DFT results

HSE06-D3(BJ)//r²SCAN+rVV10 with a ωB97M-V cluster correction run on amorphous SiO₂ surface with 4.1 OH groups per square nanometer, reaction O-H* + SiMe(OMe)3 → O-SiMe(OMe)2* + MeOH (first ligand exchange), in-plane supercell area of 1.45 nm² (remark: not checked against measurements; one patch of a glass that a learned potential made) finished: adsorption energy prior to reaction (negative values indicate binding) = -1.33 eV, energy of the separated products relative to the separated reactants = -0.89 eV, ΔE_rxn from separated reactants to products still adsorbed on the surface = -1.26 eV, desorption energy of the gas-phase product = 0.37 eV
HSE06-D3(BJ)//r²SCAN+rVV10 run on Si(111), with one H on each top Si atom, etch step (*Si)SiH2Cl + HF(g) → *SiH + SiH2ClF(g) (HF breaking the last Si-Si back bond), 1.15 nm² cell (remark: not checked against measurements) finished: pre-reaction adsorption energy, negative for a bound state = -0.23 eV, net reaction energy including product desorption, relative to the separated reactants = -0.78 eV, reaction energy to the adsorbed products, referenced to the separated reactants, excluding desorption = -1.03 eV, product desorption energy = 0.26 eV